Simulation summary

According to MN12-SX, CsLi2Cl3 in P-4m2 (remark: doubtful) has a reciprocal of the direction-averaged inverse hole effective mass of 2.138 m₀.
According to vdW-DF3-opt2, TlCdSbBr6 in P312 has a formation enthalpy of -0.97 eV/atom.